{"compound": "Li3VTe4", "space_group": "P-43m", "method": "PET-OMAD-S (machine-learned potential)", "lowest optical phonon at the zone centre (negative if imaginary) [cm⁻¹]": 10.46}
{"compound": "MgSn2Sb2", "space_group": "R-3m", "method": "PET-MAD-S 1.6 (machine-learned potential)", "lowest optical phonon at the zone centre (negative if imaginary) [cm⁻¹]": 57.44}